Simulation summary

TaSi2 [P6_222, hexagonal], V_Si–H complex, H coordination: 2 Ta + 2 Si by RPBE on rescaled r²SCAN geometries (remark: not checked against measurements) => Eb of interstitial H to the vacancy (no ZPE, Eb > 0 for attraction) 0.92 eV, H–vacancy binding energy (relative to interstitial H, positive for attraction, with r2SCAN ZPE correction) 0.95 eV